Computed values

GaAl2N3 (P63mc), at 8 GPa | r2SCAN | volumetric change: -3.524 %
GaBAs2 (P-4m2, no. 115), under 12 GPa pressure | r2SCAN | volumetric change: -9.418 %
B6O (R-3m), at 2 GPa | r2SCAN | volumetric change: -0.840 %
AlBAs2 (R3m), at 15 GPa | r2SCAN | volumetric change: -11.83 %
epsilon-InSe (P-6m2, no. 187), under 4 GPa pressure | r2SCAN+D3(BJ) | volumetric change: -9.919 %
B3N2P (I-4m2), at 12 GPa | r2SCAN | volumetric change: -3.960 %
Ba3Al2MoO9 (P-3m1, no. 164), under 6 GPa pressure | HSE06 | volumetric change: -3.566 %
Nb3Se2Te4 (P3m1, no. 156), under 1 GPa pressure | r2SCAN+rVV10 | volumetric change: -2.925 %